Y3ZrRh4 [No. 123] | MS-B86bl (remark: doubtful: the k-mesh, or the interpolation on it, may be too coarse) | density of electronic states g(E) within roughly 0.2 eV on either side of the Fermi level: 0.499 states/eV per atom
C18H4Cl4As4S4 [No. 2] | r2SCAN+D4 | electron band mass: 3.11 m_0
Mn2Pd3Ag4Au2 [No. 12], spins ferromagnetic | LDA | density of electronic states g(E) within roughly 0.4 eV on either side of the Fermi level: 0.412 states/eV per atom | electron spin polarization in an energy window around E_F: -26.92 % | largest atomic spin magnetic moment: 3.903 μ_B
SrPtGa2Sn [I4mm], at 10 GPa | PBEsol | density of electronic states g(E) within roughly 0.2 eV on either side of the Fermi level: 0.354 states/eV per atom
ilmenite-type ZnGeO3 [R-3], -1.5% biaxial strain in the (11-20) plane | PBEsol | median energy of optical transitions: 9.519 eV | strain-induced change in total energy: 4.877 meV per atom | direction-averaged in-plane stress σ_ip (positive for tension): -5.027 GPa
Mn5B2 [No. 15], on the lattice of Mn5C2 | HSE06 | density of electronic states g(E) within roughly 0.4 eV on either side of the Fermi level: 0.615 states/eV per atom
Mg2ZrCu [I4/mmm] | HSE06 | density of electronic states g(E) within roughly 0.2 eV on either side of the Fermi level: 0.318 states/eV per atom
Ni3CuAl2 [P3m1] | PBEsol | cell volume per atom: 11.8 Å^3/atom
Ca2MnSbO6 [No. 12], +3.6% shear strain between [001] and [010] | HSE06 (remark: not the ground state) | harmonic average of the effective mass of holes over crystal directions: 1.113 m_0 | largest atomic spin magnetic moment: 3.459 μ_B | strain-induced change in total energy: 4.233 meV per atom | tangential stress: 3.189 GPa
Sr2Pd2TeSeO12 [No. 5] | r2SCAN | cell volume per atom: 13.6 Å^3/atom
Sr2Ca2Bi2Se [No. 139] | WC | ΔE_f: -1.21 eV atom⁻¹
Al5Sb3Se3 [No. 25] | HSE06 | cell volume per atom: 28.4 Å^3/atom